Simulation summary

## diamond(111), with one H on each top C atom, recoil ejection of C from the surface, single MD trajectory, 25.55 eV outward normal recoil of C (4 C-C surface bonds, depth 1.59 Å below the top atom), cell area 0.88 nm², 0 K
r2SCAN molecular dynamics results
force pulling the C atom back toward the surface at 2.73 fs: 11.56 eV/Å
force pulling the C atom back toward the surface at 5.81 fs: 9.42 eV/Å
force pulling the C atom back toward the surface at 8.79 fs: 12.63 eV/Å
force pulling the C atom back toward the surface at 13.24 fs: 7.76 eV/Å
force pulling the C atom back toward the surface at 18.89 fs: 6.66 eV/Å
force pulling the C atom back toward the surface at 27.67 fs: 1.40 eV/Å